Computed values

| Crystal | System | Method | Remark | Quadrupole coupling C_Q of ⁶⁷Zn [MHz] | Field-gradient asymmetry η |
|---|---|---|---|---|---|
| a-InGaZnO4 (low density, 5.24 g/cc) | Zn atom (bonded to 4 O; to 5 O without the defect; 2.55 Å from the defect) at an O vacancy holding one H (charge -1; as H on metal; the missing O was bonded to 2 In and 1 Zn; nearest metals In at 1.6 Å, In at 1.8 Å, Zn at 2.2 Å, Zn at 2.6 Å and In at 3.4 Å) | DFT-r2SCAN | such values missed their lab check; a learned potential made the glass; metals trap two of the electrons, and in HSE06 such forms are almost never as stable as charge +1 | -21.0 | 0.39 |